Simulation summary

Measurements on CaZrO3 (GdFeO3-type perovskite, Pnma) find a bulk modulus of 154 GPa (isothermal, from high-pressure compression). r2SCAN meta-GGA predicts that CaZrO₃ (P4mm) has a hydrostatic pressure coefficient of the energy gap of -2.1 meV/GPa, a calculated derivative of the band gap with respect to ln V of 0.24 eV, a calculated logarithmic volume derivative of the minimum direct bandgap of 1.95 eV and a bulk modulus of elasticity of 117 GPa. r2SCAN meta-GGA predicts that La₆CrGe₂S₁₄ (P1) has a hydrostatic pressure coefficient of the energy gap of -13.6 meV/GPa, a calculated derivative of the band gap with respect to ln V of 0.86 eV, a calculated logarithmic volume derivative of the minimum direct bandgap of 0.88 eV, a d ln M/d ln V of 0.08 and a bulk modulus of elasticity of 63.3 GPa. r2SCAN meta-GGA predicts that Ba3BN3 (P4/mmm) has a hydrostatic pressure coefficient of the energy gap of -41.3 meV/GPa, a calculated derivative of the band gap with respect to ln V of 2.50 eV, a calculated logarithmic volume derivative of the minimum direct bandgap of 2.46 eV and a bulk modulus of elasticity of 60.7 GPa. r2SCAN meta-GGA predicts that Ca₂PO₃N (Pnma) has a hydrostatic pressure coefficient of the energy gap of 48.1 meV/GPa, a calculated derivative of the band gap with respect to ln V of -4.81 eV, a calculated logarithmic volume derivative of the minimum direct bandgap of -4.78 eV and a bulk modulus of elasticity of 99.9 GPa. r²SCAN+rVV10 predicts that AgSnAsTe₃ (P2₁/m) has a hydrostatic pressure coefficient of the energy gap of -7.8 meV/GPa, a calculated derivative of the band gap with respect to ln V of 0.22 eV and a bulk modulus of elasticity of 28.1 GPa. Measurements on K2CuF4 (tetragonal) find a bulk modulus of 37.63 GPa (298 K, adiabatic, Hill average of single-crystal constants, Brillouin scattering). r2SCAN meta-GGA predicts that K₂CuF₄ (Cmce) has a hydrostatic pressure coefficient of the energy gap of -86.4 meV/GPa, a calculated derivative of the band gap with respect to ln V of 3.63 eV, a calculated logarithmic volume derivative of the minimum direct bandgap of 3.70 eV, a d ln M/d ln V of 0.10 and a bulk modulus of elasticity of 42.0 GPa. r2SCAN meta-GGA gives LaAuO₂ (R3̄m) a hydrostatic pressure coefficient of the energy gap of -2.6 meV/GPa, a calculated derivative of the band gap with respect to ln V of 0.27 eV, a calculated logarithmic volume derivative of the minimum direct bandgap of 1.27 eV and a bulk modulus of elasticity of 104 GPa. r2SCAN meta-GGA gives YAlIrO₆ (P3̄1c) a hydrostatic pressure coefficient of the energy gap of -3.9 meV/GPa, a calculated derivative of the band gap with respect to ln V of 0.64 eV, a calculated logarithmic volume derivative of the minimum direct bandgap of 0.89 eV, a d ln M/d ln V of 0.09 and a bulk modulus of elasticity of 165 GPa. r²SCAN+rVV10 gives C₁₂H₁₂Ag₂CoN₈ (P4̄2₁c) a hydrostatic pressure coefficient of the energy gap of -31.5 meV/GPa, a calculated derivative of the band gap with respect to ln V of 0.70 eV, a calculated logarithmic volume derivative of the minimum direct bandgap of 0.75 eV, a d ln M/d ln V of 0.01 and a bulk modulus of elasticity of 22.3 GPa. r2SCAN meta-GGA predicts that Zr2RuPdSb2 (I-42d) has a hydrostatic pressure coefficient of the energy gap of 7.7 meV/GPa, a calculated derivative of the band gap with respect to ln V of -1.08 eV, a calculated logarithmic volume derivative of the minimum direct bandgap of -1.16 eV and a bulk modulus of elasticity of 140 GPa. r2SCAN meta-GGA predicts that BaCa2CuF8 (P-1) has a hydrostatic pressure coefficient of the energy gap of 1.5 meV/GPa, a calculated derivative of the band gap with respect to ln V of -0.09 eV, a calculated logarithmic volume derivative of the minimum direct bandgap of -0.03 eV, a d ln M/d ln V of 0.01 and a bulk modulus of elasticity of 55.1 GPa. r²SCAN+rVV10 gives C₂₀H₂₄Cd₂Cl₄N₂O₄ (P1̄) a hydrostatic pressure coefficient of the energy gap of -39.9 meV/GPa, a calculated derivative of the band gap with respect to ln V of 0.44 eV, a calculated logarithmic volume derivative of the minimum direct bandgap of 0.50 eV and a bulk modulus of elasticity of 10.9 GPa.